Calculated properties

## ilmenite sodium bismuthate (R-3), magnesium on the sodium site (Mg_{Na}), substituted fraction x = 1/6
DFT-PBEsol results
calculated ε(lowest unoccupied) − ε(highest occupied): 0.000 eV

## trigonal SSe2TeW2 (P3m1)
DFT (LDA) results
calculated ε(lowest unoccupied) − ε(highest occupied): 0.143 eV

## monoclinic HfS8Sn3 (Cm), neutral tin interstitial (Sn_{i}), 24-site supercell
optB86b-vdW results
calculated ε(lowest unoccupied) − ε(highest occupied): 0.000 eV

## SiGe (Cmc21), Ga substituting for Si, under +2.4% of biaxial strain in the (10-10) plane, 12.5% Ga
DFT-PBEsol results
calculated ε(lowest unoccupied) − ε(highest occupied): 0.000 eV

## monoclinic As4CaMgZn4 (P2/m), lutetium on the calcium site (Lu_{Ca}), substituted fraction x = 1/4
DFT-PBE results
calculated ε(lowest unoccupied) − ε(highest occupied): 0.000 eV

## In2Al2As3Sb (R3m), neutral In-on-Sb antisite, 32-atom cell
DFT-PBE results
calculated ε(lowest unoccupied) − ε(highest occupied): 0.000 eV

## β-silicon nitride, neutral nitrogen vacancy defect (v_{N}) (site 2 of 2), 28-site supercell
hybrid DFT (HSE06) results
calculated ε(lowest unoccupied) − ε(highest occupied): 0.000 eV

## trigonal AlGa2InSb4 (P3m1), germanium on the antimony site (Ge_{Sb}) (next to 3 Al and 1 Ga), substituted fraction x = 1/16
PBE+D3(BJ) results
calculated ε(lowest unoccupied) − ε(highest occupied): 0.000 eV

## Sb6SeTe8 (P1), neutral Te vacancy (site 2 of 8), 30-atom cell
PBE+D3(BJ) results
calculated ε(lowest unoccupied) − ε(highest occupied): 0.166 eV

## trigonal Ga2In2Se3Te (P3m1), neutral tellurium-on-selenium antisite defect (Te_{Se}) (site 3 of 3), 32-site supercell
PBE+D3(BJ) results
calculated ε(lowest unoccupied) − ε(highest occupied): 0.097 eV

## 2H-molybdenum ditelluride, neutral tellurium vacancy defect (v_{Te}), 24-site supercell
DFT (LDA) results
calculated ε(lowest unoccupied) − ε(highest occupied): 0.141 eV

## Mo4S3Se5 (P3m1), V substituting for Mo (site 2 of 4), 1 in 12
DFT-PBEsol results
calculated ε(lowest unoccupied) − ε(highest occupied): 0.000 eV